Computed values

crystal; case; functional; remark; isotropic ¹⁷O hyperfine coupling [MHz]; principal ¹⁷O hyperfine value (smallest in size) [MHz]; principal ¹⁷O hyperfine value (middle in size) [MHz]; principal ¹⁷O hyperfine value (largest in size) [MHz]
amorphous In-Ga-Zn oxide (In:Ga:Zn = 1:1:2); "O atom (neighbours Ga at 1.87 Å (which has 4 O), Zn at 1.90 Å (3 O), In at 2.25 Å (6 O); 3.27 Å from the defect) at an O vacancy holding one H (charge 0; as H on metal; the missing O was bonded to 1 In, 1 Ga and 2 Zn; nearest metals In at 1.6 Å, Zn at 2.3 Å, Zn at 2.4 Å, Ga at 2.4 Å and Ga at 3.5 Å)"; LAK on r2SCAN geometries; "not checked against measurements; a learned potential made the glass; this form is never the stable one in HSE06"; -31.7; -20.2; -20.7; -54.1
non-crystalline In–Ga–Zn oxide with [In]:[Ga]:[Zn] = 4:1:1; "O atom (neighbours Zn at 1.83 Å (which has 3 O), In at 2.19 Å (6 O), In at 2.25 Å (5 O); 2.84 Å from the defect) at an O vacancy (charge +1; the missing O was bonded to 2 In, 1 Ga and 1 Zn; nearest metals Zn at 1.9 Å, Ga at 2.0 Å, In at 2.5 Å, In at 2.7 Å and Ga at 3.2 Å)"; HSE06 on r2SCAN geometries; "not checked against measurements; a learned potential made the glass; the structure isn't a minimum in HSE06; this form is never the stable one in HSE06"; -20.7; -9.3; -9.8; -43.1
amorphous Ga2O3 (a-Ga2O3); "O atom (neighbours Ga at 1.85 Å (which has 5 O), Ga at 1.87 Å (4 O), Ga at 1.91 Å (3 O); 5.02 Å from the defect) at an O vacancy holding one H (charge 0; as H on metal; the missing O was bonded to 3 Ga; nearest metals Ga at 1.9 Å, Ga at 2.1 Å, Ga at 2.1 Å, Ga at 3.1 Å and Ga at 3.6 Å)"; r²SCAN; "not checked against measurements; a learned potential made the glass; this form is never the stable one in HSE06"; -115; -105; -106; -135
non-crystalline In–Ga–Zn oxide with [In]:[Ga]:[Zn] = 2:3:1; "O atom (neighbours Ga at 1.86 Å (which has 3 O), Ga at 1.87 Å (4 O), In at 2.18 Å (5 O); 2.92 Å from the defect) at an O vacancy with one H 2.3 Å away (charge 0; as H on metal; the missing O was bonded to 2 Ga and 1 Zn; the metals nearest to the vacant site are Ga at 1.6 Å, Zn at 2.6 Å, Ga at 2.9 Å, Zn at 3.4 Å and Ga at 3.4 Å)"; r²SCAN; "not checked against measurements; a learned potential made the glass; this form is never the stable one in HSE06"; -84.0; -73.0; -74.0; -106
amorphous In-Ga-O with In:Ga = 1:5; "O atom (neighbours Ga at 1.87 Å (which has 5 O), Ga at 1.89 Å (4 O), In at 2.26 Å (6 O); 4.05 Å from the defect) at an O vacancy holding one H (charge 0; as H on metal; the missing O was bonded to 1 In and 2 Ga; nearest metals Ga at 1.9 Å, In at 2.2 Å, Ga at 2.3 Å, Ga at 3.1 Å and Ga at 3.5 Å)"; HSE06 on r2SCAN geometries; "not checked against measurements; a learned potential made the glass; this form is never the stable one in HSE06"; -49.8; -40.8; -40.9; -67.6
amorphous Ga-Zn oxide (Ga:Zn = 2:1); "O atom (neighbours Ga at 1.86 Å (which has 4 O), Ga at 1.90 Å (4 O), Ga at 1.92 Å (2 O); 2.77 Å from the defect) at an O vacancy holding one H (charge 0; as H on metal; the missing O was bonded to 2 Ga and 1 Zn; nearest metals Zn at 1.7 Å, Ga at 2.1 Å, Ga at 2.5 Å, Ga at 3.0 Å and Ga at 3.2 Å)"; r²SCAN; "not checked against measurements; a learned potential made the glass; it may ionize in a larger cell; this form is never the stable one in HSE06"; -61.0; -52.2; -52.5; -78.3
non-crystalline In–Ga–Zn oxide with [In]:[Ga]:[Zn] = 3:1:1; "O atom (neighbours Ga at 1.86 Å (which has 4 O), Ga at 1.91 Å (3 O), In at 2.07 Å (5 O); 2.64 Å from the defect) at an O vacancy with one H 2.4 Å away (charge 0; as H on metal; the missing O was bonded to 3 In and 1 Ga; the metals nearest to the vacant site are Ga at 1.6 Å, In at 2.3 Å, In at 2.5 Å, In at 3.6 Å and Ga at 3.8 Å)"; HSE06 on r2SCAN geometries; "not checked against measurements; a learned potential made the glass; it may ionize in a larger cell; this form is never the stable one in HSE06"; -134; -124; -124; -153
amorphous In-Ga oxide (In:Ga = 1:2); "O atom (neighbours Ga at 1.86 Å (which has 4 O), Ga at 1.97 Å (4 O), Ga at 2.07 Å (5 O); 1.7 Å from the defect) at an O vacancy holding one H (charge 0; as H on metal; the missing O was bonded to 4 Ga; nearest metals Ga at 1.7 Å, Ga at 2.0 Å, Ga at 2.1 Å, Ga at 2.1 Å and Ga at 3.3 Å)"; LAK on r2SCAN geometries; "not checked against measurements; a learned potential made the glass; this form is never the stable one in HSE06"; -82.0; -66.0; -67.0; -113